DFT results

crystal  space group  method  net magnetic moment μ [μB per atom]
Cu3CrF8  C2  r²SCAN+U  0.08
MgMnF$_{4}$  P2$_{1}$/c  r²SCAN+U  0.00